Computed values

Task: estimate the r2SCAN result for Hf<sub>4</sub>GeC<sub>2</sub>P in P-6m2, No. 187.
Answer: ρ(300 K) 29 μΩ cm

Q: What does r2SCAN give for Mo<sub>2</sub>TaNb<sub>2</sub> in I4/mmm, No. 139?
A: The ρ(300 K) is 8 μΩ cm.

Q: What does PBEsol give for Rh<sub>3</sub>W in Pm-3m, No. 221?
A: The ρ(300 K) is 16 μΩ cm.

Task: estimate the PBEsol result for Ag5Sn in R32.
Answer: ρ(300 K) 9 μΩ cm

Task: estimate the r2SCAN result for GaTi<sub>2</sub>N in P6<sub>3</sub>/mmc, No. 194 (same cell size and shape as Ti<sub>2</sub>AlN).
Answer: ρ(300 K) 22 μΩ cm

Q: What does r2SCAN give for V<sub>2</sub>ZrTaN<sub>4</sub> in Pmm2, No. 25?
A: The ρ(300 K) is 48 μΩ cm.

Task: estimate the r2SCAN result for AlZnLu in Imma, No. 74.
Answer: ρ(300 K) 17 μΩ cm

Task: estimate the PBEsol result for PtSrBaSi in R3m, No. 160 (same cell size and shape as BaSrPtGe).
Answer: ρ(300 K) 59 μΩ cm

Task: estimate the PBEsol result for WVP<sub>2</sub> in P-3m1, No. 164.
Answer: ρ(300 K) 18 μΩ cm

Q: What does r2SCAN give for V4AgCuC2 in P-6m2, #187?
A: The ρ(300 K) is 41 μΩ cm.

Task: estimate the PBEsol result for ordered Hf<sub>0.5</sub>Zr<sub>0.5</sub>Mo in P4/mmm, No. 123 (same cell size and shape as HfTaMo<sub>2</sub>).
Answer: ρ(300 K) 26 μΩ cm

Q: What does r2SCAN give for ScSrSb in P4/nmm, No. 129 (remark: doubtful)?
A: The ρ(300 K) is 118 μΩ cm.

Task: estimate the PBEsol result for AuPt in P4/nmm, No. 129.
Answer: ρ(300 K) 10 μΩ cm
Measurements on Au0.5Pt0.5 (alloy) find a resistivity of 43.5 μΩ cm (quenched single-phase solid solution, approximate maximum near 50% Au).

Q: What does PBEsol give for AgZrHf in I4mm, No. 107?
A: The ρ(300 K) is 21 μΩ cm.

Task: estimate the r2SCAN result for GaInV<sub>4</sub>C<sub>2</sub> in P-6m2, No. 187.
Answer: ρ(300 K) 28 μΩ cm

Q: What does PBEsol give for CdNi<sub>6</sub>Ta in P4/mmm, No. 123?
A: The ρ(300 K) is 17 μΩ cm.